Simulation summary

At the DFT (r2SCAN) level, rhombohedral ThNF (thorium nitride fluoride) (R-3m, #166) shows a mean on site force constant (Th) of 288 N/m, a mean on site force constant (N) of 189 N/m and a mean on site force constant (F) of 76 N/m.
At the DFT (r2SCAN) level, HgAl2S4 (I-4) (at 600 K) shows a median free path (heat carriers) of 12 nm, a median speed (heat carriers) of 2.0 km/s and a median lifetime (heat carriers) of 6.6 ps.